Simulation summary

AuCuSe<sub>2</sub> in P4<sub>2</sub>/mmc, #131, treated as non-magnetic | r2SCAN+rVV10 | formation energy -0.1 eV/atom
ScZrFe3Ge in P63mc | r²SCAN | maximum magnetic moment on an individual atom 2.42 μ_B | spontaneous magnetization 0.00 T | magnitude of the spin polarisation of the Fermi-level density of states 0.00 % | E(lowest non-FM order) − E(FM) -16 meV per magnetic atom
CoPd5Pb2Bi2Se4 in C2 | PBEsol | calculated density 9.86 g/cm³ | signed distance to the hull of all other phases (positive above) 40 meV atom⁻¹ | density of states at the Fermi level 0.44 per eV per atom
Cu<sub>4</sub>MgY(100) slab in F-43m, #216 | r²SCAN | surface energy γ 1.5 J/m²
ThFe2 in P63/mmc | r²SCAN (remark: the magnetic order is undecided) | maximum magnetic moment on an individual atom 2.71 μ_B | spontaneous magnetization 0.96 T | magnitude of the spin polarisation of the Fermi-level density of states 27 % | E(lowest non-FM order) − E(FM) 1 meV per magnetic atom
Sn<sub>2</sub>Sr in R-3m, #166 | r²SCAN | bulk modulus B 39 GPa
IrMnMg in P4/nmm, #129 | r²SCAN | bulk modulus B 93 GPa
Al<sub>6</sub>Au<sub>4</sub>Sm in I4/mmm, #139 | r²SCAN | calculated density 8.76 g/cm³ | signed distance to the hull of all other phases (positive above) 7 meV atom⁻¹ | density of states at the Fermi level 0.32 per eV per atom
In<sub>2</sub>CuNiCo<sub>2</sub>Ti<sub>2</sub> in P-4m2, #115 | r²SCAN | elastic shear modulus 71 GPa | Young's modulus 184 GPa
BeNi<sub>3</sub>Si<sub>4</sub> in R-3m, #166 | r²SCAN | elastic shear modulus 88 GPa | Young's modulus 227 GPa
CuY<sub>3</sub>As<sub>2</sub>O<sub>2</sub> in Cmmm, #65 | r2SCAN+rVV10 | formation energy -2.2 eV/atom
half-Heusler RuNbSb in F-43m, #216 | r²SCAN | bulk modulus B 182 GPa